Calculated properties

Calculations on tetragonal Al$_2$FeVMn$_4$ (space group P4/mmm) with WC (remark: doubtful: it includes the strain energy of another functional's geometry) yield a ΔH$_{mix}$ relative to Mn$_2$FeAl (Fm$\bar{3}$m) and Mn$_2$VAl (Fm$\bar{3}$m) of -26.03 meV/atom.